First-principles data

Formula	Symmetry	System	Method	Remark	Result
cubic hafnium mononitride	Fm-3m	In-for-N substitution	r2SCAN	not checked against measurements	solution energy (against bulk In and N2) 11.23 eV
cubic copper	Fm-3m	substitutional Sc impurity	r2SCAN	not checked against measurements	solution energy (against bulk Sc) -0.18 eV
a-Sc2O3	-	one Ne atom, at one cell's lowest site, centred 2.21 Å from the nearest atom of the undisturbed glass, closest contact Ne to Sc 2.28 Å	r2SCAN+rVV10	not checked against measurements; a learned potential made the glass	solution energy (from the free gas, negative if bound) 1.05 eV; zero-point correction to the solution energy 0.05 eV
added Y atom in a-Ru70Ta30	-	relaxed from the largest voids, mean over sites	PBEsol on r2SCAN geometries	not checked against measurements; a learned potential made the glass	solution energy (against bulk Y) 0.89 eV; solution energy at the easiest hop's saddle (against bulk Y) 2.81 eV
an extra Cr atom in hydrogenated amorphous silicon carbonitride (SiCN:H) with 39% H	-	charge +2, Fermi level at mid-gap, mean over cells' lowest sites	DD-PBE0 on r2SCAN geometries	not checked against measurements; the glass is a bond-switching model; the glass settled further in some cells	solution energy (against a free Cr atom) -0.36 eV
TiB2	P6/mmm	interstitial Re	r2SCAN	not checked against measurements; may not be converged with the cell's size; it pushes an atom of B off its site	solution energy (against bulk Re) 12.99 eV
tetragonal copper dialuminide	I4/mcm	Re-for-Cu substitution, rich limits set by the pure elements or spontaneous vacancies, ignoring other compounds	optB86b-vdW on r2SCAN geometries	not checked against measurements	solution energy (Cu-rich, Re from bulk Re) 0.54 eV; solution energy (Al-rich, Re from bulk Re) 0.06 eV
interstitial Ir in OH-containing a-SiO2 at one OH group per six Si	-	charge +3, Fermi level at mid-gap, mean over cells' lowest sites	PBEsol on r2SCAN geometries	not checked against measurements; the glass is a bond-switching model	solution energy (against bulk Ir) 10.47 eV; solution energy (against a free Ir atom) 2.10 eV
orthorhombic zirconium disilicide	Cmcm	Sn-for-Zr substitution	RPBE on r2SCAN geometries	not checked against measurements	solution energy (against bulk Sn and bulk Zr) 4.80 eV
trigonal tantalum hemicarbide	P-3m1	Hf-for-Ta substitution	RPBE on r2SCAN geometries	not checked against measurements	solution energy (against bulk Hf and bulk Ta) 0.04 eV
hexagonal Ta5N6	P63/mcm	Os interstitial	RPBE on r2SCAN geometries	not checked against measurements	solution energy (against bulk Os) 5.72 eV
orthorhombic dinickel silicide	Pnma	Nb-for-Si substitution	PBEsol on r2SCAN geometries	not checked against measurements	solution energy (against bulk Nb and bulk Si) 2.01 eV
cubic tantalum monocarbide	Fm-3m	I interstitial, most stable site, I takes a site of C and pushes that atom out, I next to 6 Ta and 12 C, host C displaced off the lattice sites, I taken from I2 gas	RPBE on rescaled r2SCAN geometries	not checked against measurements; the small cell strains the interstitial, raising its energy	solution energy (without zero-point energy) 14.03 eV; solution energy (with zero-point energy from r2SCAN) 14.07 eV
orthorhombic iridium monosilicide	Pnma	Mn-for-Ir substitution, rich limits set by the pure elements or spontaneous vacancies, ignoring other compounds	r2SCAN	not checked against measurements	solution energy (Ir-rich, Mn from bulk Mn) 0.40 eV; solution energy (Si-rich, Mn from bulk Mn) -1.06 eV
hexagonal niobium disilicide	P6222	Mg-for-Si substitution, rich limits set by the pure elements or spontaneous vacancies, ignoring other compounds	r2SCAN	not checked against measurements	solution energy (Nb-rich, Mg from bulk Mg) 0.57 eV; solution energy (Si-rich, Mg from bulk Mg) 1.37 eV
IrO2	P42/mnm	Ag on O's site	r2SCAN	not checked against measurements	solution energy (against bulk Ag and O2) 6.84 eV
Mo3Al	Pm-3n	Cd on Mo's site	RPBE on r2SCAN geometries	not checked against measurements	solution energy (against bulk Cd and bulk Mo) 2.63 eV
hexagonal vanadium aluminum carbide	P63/mmc	Bi-for-Al substitution	r2SCAN	not checked against measurements; may not be converged with the cell's size	solution energy (against bulk Bi and bulk Al) 2.00 eV
ZrB2	P6/mmm	Ta on Zr's site, rich limits set by the pure elements or spontaneous vacancies, ignoring other compounds	r2SCAN	not checked against measurements; may not be converged with the cell's size	solution energy (Zr-rich, Ta from bulk Ta) 1.01 eV; solution energy (B-rich, Ta from bulk Ta) -2.19 eV
trigonal diniobium nitride	P-31m	O interstitial, most stable site, O next to 6 Nb and 2 N, O taken from O2 gas	RPBE on rescaled r2SCAN geometries	not checked against measurements	solution energy (without zero-point energy) -1.86 eV; solution energy (with zero-point energy from r2SCAN) -1.83 eV
tetragonal TiAlN2	I41/amd	Br bound to the Al vacancy, Br next to 6 N and 3 Ti and 1 Al, one Ti atom moved from its own site to a site of Al, including the vacancy's formation, Br taken from HBr with release of H2, removed Al referred to the pure element	r2SCAN+rVV10 on rescaled r2SCAN geometries	not checked against measurements	solution energy (without zero-point energy) 9.23 eV; solution energy (with zero-point energy from r2SCAN) 9.25 eV
hexagonal molybdenum phosphide	P-6m2	Zn-for-P substitution	r2SCAN	not checked against measurements	solution energy (against bulk Zn and bulk P) 2.24 eV
hexagonal Ta2AlC	P63/mmc	Pt-for-Al substitution	r2SCAN	not checked against measurements	solution energy (against bulk Pt and bulk Al) -0.26 eV
hexagonal molybdenum monocarbide	P-6m2	Ni interstitial	optB86b-vdW on r2SCAN geometries	not checked against measurements	solution energy (against bulk Ni) 4.96 eV